unmodified TiN (100) surface, ordered monolayer of the phosphonic acid C18H39O3P (R-PO(OH)2 → RPO3* + H2, R = octadecyl), 2-molecule cell, 4.48 molecules/nm² by r²SCAN+rVV10 on rev-vdW-DF2 geometries (remark: not checked against measurements) → φ (uncoated substrate) 2.78 eV
unmodified copper (100), ordered monolayer of the phosphonic acid C4H11O3P (R-PO(OH)2 → RPO3* + H2, R = butyl), 2-molecule cell, 4.51 molecules/nm² by optB88-vdW on rev-vdW-DF2 geometries (remark: not checked against measurements; noisy by about 0.05 eV) → φ (uncoated substrate) 4.83 eV
bare Ru(0001), ordered monolayer of the carboxylic acid C11H5F17O2 (R-COOH → RCOO* + ½ H2, R = 1H,1H,2H,2H-perfluorodecyl), 2.27 molecules per nm², 1 per cell by optB88-vdW on rev-vdW-DF2 geometries (remark: not checked against measurements; noisy by about 0.05 eV) → φ (uncoated substrate) 5.32 eV
unmodified molybdenum (110), ordered monolayer of the thiol C6H5F9S (R-SH → RS* + ½ H2, R = 1H,1H,2H,2H-perfluorohexyl), 1-molecule cell, 2.86 molecules/nm² by optB88-vdW on rev-vdW-DF2 geometries (remark: not checked against measurements; noisy by about 0.05 eV) → φ (uncoated substrate) 4.84 eV
unmodified tantalum (110), ordered monolayer of the thiol C6H6S (R-SH → RS* + ½ H2, R = phenyl), 2-molecule cell, 5.21 molecules/nm² by optB88-vdW on rev-vdW-DF2 geometries (remark: not checked against measurements; noisy by about 0.05 eV) → φ (uncoated substrate) 4.99 eV
unmodified iridium (111), ordered monolayer of the thiol C4H10S (R-SH → RS* + ½ H2, R = butyl), 1-molecule cell, 5.24 molecules/nm² by optB88-vdW on rev-vdW-DF2 geometries (remark: not checked against measurements; noisy by about 0.05 eV) → φ (uncoated substrate) 5.77 eV
unmodified tungsten (110), ordered monolayer of the carboxylic acid C12H24O2 (R-COOH → RCOO* + ½ H2, R = undecyl), 1-molecule cell, 3.54 molecules/nm² by optB88-vdW on rev-vdW-DF2 geometries (remark: not checked against measurements; noisy by about 0.05 eV) → φ (uncoated substrate) 5.06 eV
unmodified cobalt (0001), ordered monolayer of the carboxylic acid C7H6O2 (R-COOH → RCOO* + ½ H2, R = phenyl), 1-molecule cell, 3.17 molecules/nm² by optB88-vdW on rev-vdW-DF2 geometries (remark: not checked against measurements; noisy by about 0.05 eV) → φ (uncoated substrate) 5.24 eV
unmodified silver (111), ordered monolayer of the carboxylic acid C19H38O2 (R-COOH → RCOO* + ½ H2, R = octadecyl), 1-molecule cell, 4.63 molecules/nm² by optB88-vdW on rev-vdW-DF2 geometries (remark: not checked against measurements; noisy by about 0.05 eV) → φ (uncoated substrate) 4.78 eV
bare Rh(111), ordered monolayer of the thiol C18H38S (R-SH → RS* + ½ H2, R = octadecyl), 4.02 molecules per nm², 1 per cell by optB88-vdW on rev-vdW-DF2 geometries (remark: not checked against measurements; noisy by about 0.05 eV) → φ (uncoated substrate) 5.46 eV